{"compound": "monolayer GaS on a polar monolayer of α-In2Se3-type Ga2Te3", "system": "2×2 on √3×√3 cells, rotated by 30°, the polar layer strained to fit, the polar layer's dipole towards GaS, which lies on its fourfold side", "method": "HSE06 on r2SCAN+rVV10 geometries", "remark": "not checked against measurements", "CBM offset ΔE_CBM of GaS referenced to the polar layer [eV]": 0.369, "EC of GaS relative to E_vac on the polar-layer side of the stack [eV]": -4.468}